Within BLYP, a (010) slab of SnGeSTe (Cm) (slab thickness = 6.3 Å) is found to have a calculated smallest direct gap of 0.915 eV.
Within SevenNet-0+D3(BJ) (machine-learned potential), a neutral missing N atom (v(N)) (site 3 of 5) in YSc3AlN5 (R3m) (vs. pure elements, 30 atoms/cell) is found to have a formation energy of 3.04 eV.